First-principles data

We ran r2SCAN ΔSCF on zinc on the gallium site complexed with sulfur on the oxygen site in beta-gallium oxide (charge +3, on the Ga site with 6 O at 1.94 to 2.08 Å and the O site with 4 Ga at 1.87 to 2.07 Å, atom: O with 1 S at 1.59 Å and 1 Ga at 1.93 Å, 1.6 Å from the defect) (remark: such values missed their lab check) and found that its O 1s XPS chemical shift vs. the equivalent site in the defect-free crystal is 2.93 eV, its O 1s core-level binding energy shift relative to the average over O sites in the perfect crystal is 2.71 eV, its initial-state term of ΔE<sub>B</sub>(O 1s) (defective minus perfect crystal, same site) is 2.89 eV and its final-state term of the O 1s CLS (referenced to the equivalent site in the defect-free bulk) is 0.04 eV. We ran HSE06 ΔSCF on an O atom (bonded to 3 Al at 1.74 to 1.79 Å; 2.3 Å from the defect's centre; 5.2 Å into the amorphous Al2O3 from the interface) at an O vacancy (charge 0; 4.2 Å into the amorphous Al2O3 from the interface) in a stack of amorphous Al2O3 on amorphous In3GaZn2O8 (remark: atoms' shifts narrowly missed their lab check; one small model of the interface) and found that its ΔE<sub>B</sub>(O 1s) referenced to the average line position inside the a-Al<sub>2</sub>O<sub>3</sub> layer without the defect is 0.04 eV. We ran r2SCAN ΔSCF on r2SCAN+rVV10 geometries on an O atom (in C5H7O2; bonded to C, and to Zr of the surface) of reacted acetylacetone (enol) (split into C5H7O2 (on Zr) and H (on O)) on surface-hydroxylated m-ZrO<sub>2</sub>(001) (7.5 OH_br/nm²) (at a coverage of 0.93/nm²) (remark: not checked against measurements; other products may be lower) and found that its O 1s binding energy shift relative to O bonded to C in gas-phase acetylacetone is -0.95 eV, its initial-state part of the O 1s shift (relative to O bonded to C in gaseous Hacac) is 0.43 eV and its core-hole screening contribution to the O 1s shift relative to O bonded to C in gaseous pentane-2,4-dione is -1.38 eV. When an O atom (bonded to 3 Zr at 2.04 to 2.23 Å; 2.0 Å from the defect's centre; 1.0 Å into the amorphous ZrO2 from the interface) at an O vacancy (charge +2; 1.8 Å into the amorphous ZrO2 from the interface) in a stack of amorphous ZrO<sub>2</sub>/amorphous Al<sub>2</sub>O<sub>3</sub> heterostructure is calculated with HSE06 ΔSCF (remark: atoms' shifts narrowly missed their lab check; one small model of the interface; includes a wider rearrangement of the stack), the defect-induced shift in the O 1s binding energy of the same atom is 0.74 eV. When an O atom (bonded to 1 H at 0.99 Å and 2 Si at 1.75 to 1.86 Å; bonded to the added H; 0.9 Å into the amorphous SiO2 from the interface) at interstitial H (charge +1; 1.4 Å into the amorphous SiO2 from the interface) in a stack of SiO2 on Si(111) is calculated with HSE06 ΔSCF (remark: atoms' shifts narrowly missed their lab check; one small model of the interface), the defect-induced shift in the O 1s binding energy of the same atom is 3.30 eV. When an O atom (bonded to 2 Si at 1.64 to 1.65 Å with an angle of 157°; 2.6 Å from the defect's centre; 2.2 Å into the amorphous SiO2 from the interface) at an O vacancy (charge 0; 3.0 Å into the amorphous SiO2 from the interface) in a stack of SiO<sub>2</sub> on Si<sub>0.5</sub>Ge<sub>0.5</sub>(001) biaxially strained to the Si lattice constant is calculated with r2SCAN ΔSCF on HSE06 geometries (remark: atoms' shifts narrowly missed their lab check; one small model of the interface; the alloy is an ordered stand-in), the defect-induced shift in the O 1s binding energy of the same atom is -0.29 eV. When an O atom (bonded to 3 Al at 1.73 to 2.00 Å; 2.4 Å from the defect's centre; 2.1 Å into the amorphous Al2O3 from the interface) at Zn on Al's site (charge -1; 0.2 Å into the amorphous InGaZn4O7 from the interface) in a stack of amorphous Al<sub>2</sub>O<sub>3</sub>/amorphous InGaZn<sub>4</sub>O<sub>7</sub> heterostructure is calculated with PBEsol ΔSCF on HSE06 geometries (remark: atoms' shifts narrowly missed their lab check; one small model of the interface), the defect-induced shift in the O 1s binding energy of the same atom is -0.70 eV, the initial-state O 1s binding energy shift relative to the same atom in the defect-free structure is -0.70 eV and the O 1s chemical shift due to final-state effects, relative to the same atom in the defect-free system is 0.00 eV. We ran HSE06 ΔSCF on an O atom (bonded to 1 H at 0.97 Å, 1 Ga at 2.08 Å, 1 Zn at 2.23 Å and 1 In at 2.26 Å; bonded to the added H; 0.9 Å into the amorphous InGaZnO4 from the interface) at an O vacancy with added H and F (charge +2; 0.6 Å into the amorphous InGaZnO4 from the interface) in a stack of amorphous Al2O3 on amorphous InGaZnO4 (remark: atoms' shifts narrowly missed their lab check; one small model of the interface; includes a wider rearrangement of the stack; an unsure alignment) and found that its defect-induced shift in the O 1s binding energy of the same atom is 2.33 eV. When an O atom (of a hydroxyl; neighbours Zn at 2.03 Å (which has 4 O), In at 2.22 Å (5 O), Ga at 2.27 Å (5 O); H at 0.975 Å; 0.98 Å from the defect) at interstitial H (charge +1; as a hydroxyl; nearest metals Zn at 2.2 Å, Zn at 2.4 Å, In at 2.6 Å, Zn at 2.6 Å and Ga at 2.9 Å) in amorphous multicomponent oxide with In, Ga and Zn cations in a mole ratio of 1:3:2 is calculated with LAK ΔSCF on r2SCAN geometries (remark: a learned potential made the glass; without the cell's charged background, about 0.2 eV higher per unit of positive charge), the O 1s core-level binding energy shift relative to the O average in the defect-free film is 1.18 eV. We ran PBEsol ΔSCF on HSE06 geometries on an O atom (bonded to 1 H at 0.96 Å, 1 Zn at 2.11 Å and 2 In at 2.16 to 2.25 Å; bonded to the added H; 2.1 Å into the amorphous InGaZnO4 from the interface) at a Ga vacancy with added 3 H (charge 0; 3.0 Å into the amorphous InGaZnO4 from the interface) in a stack of amorphous SiO<sub>2</sub>/amorphous InGaZnO<sub>4</sub> heterostructure (remark: atoms' shifts narrowly missed their lab check; one small model of the interface; includes a wider rearrangement of the stack; an unsure alignment; atoms move off their sites) and found that its ΔE<sub>B</sub>(O 1s) referenced to the average line position inside the a-InGaZnO<sub>4</sub> layer without the defect is 1.58 eV, its O 1s ΔBE (initial-state part, ref. mean BE inside a-InGaZnO<sub>4</sub> without the defect) is 0.77 eV and its O 1s CLS, screening part (ref. mean line inside defect-free a-InGaZnO<sub>4</sub>) is 0.81 eV. When zirconium on the lanthanum site complexed with strontium on the lanthanum site in hexagonal lanthanum oxide (charge 0, atom: O with 1 Zr at 2.07 Å, 2 La at 2.38 Å and 1 Sr at 2.45 Å, 2.1 Å from the defect) is calculated with PBEsol ΔSCF on r2SCAN geometries (remark: such values missed their lab check), the O 1s XPS chemical shift vs. the equivalent site in the defect-free crystal is 0.28 eV and the O 1s core-level binding energy shift relative to the average over O sites in the perfect crystal is 0.41 eV. We ran r2SCAN ΔSCF on HSE06 geometries on an O atom (bonded to 1 Si at 1.60 Å and 1 Ga at 1.83 Å with an angle of 124°; 3.6 Å from the defect's centre; 0.7 Å into the amorphous SiO2 from the interface) at an N vacancy with added 2 H (charge +1; 0.3 Å into the amorphous SiO2 from the interface) in a stack of SiO<sub>2</sub>/GaN(1-100) (remark: atoms' shifts narrowly missed their lab check; one small model of the interface; atoms move off their sites; a lower structure may be missing) and found that its ΔE<sub>B</sub>(O 1s) referenced to the average line position inside the a-SiO<sub>2</sub> layer without the defect is -0.85 eV.